First-principles data

crystal; space group; system; functional; result
barium thorium copper antimonide Ba3Th3Cu6Sb8; R3; -; r2SCAN+rVV10; "calculated density 8.25 g cm⁻³; atomisation energy per atom 4.40 eV per atom"
K5Ni2O4F; P4/ncc; -; r2SCAN+U; "calculated density 2.72 g cm⁻³; energy above the convex hull of competing phases 40 meV per atom"
zirconium sulfide Zr4S5; C2/m; -; r2SCAN meta-GGA; "modulus of rigidity 54 GPa; Young's modulus E 135 GPa"
Zn3BeSe4; P-4m2; temperature: 300; Boltzmann equation in r2SCAN; "κl,avg at T = 300 K (r²SCAN) 11.9 W/(m·K); lattice thermal conductivity along the least conductive direction at 300 K (BTE, r2SCAN) 8.58 W/(m·K); κL,max/κL,min at 300 K (r2SCAN, BTE) 1.58; ⟨Γ/ω⟩ (phonon BTE, r2SCAN, 300 K) 0.98 %; coherence fraction κC/(κP + κC) at 300 K from r2SCAN BTE calculations 2.20 %"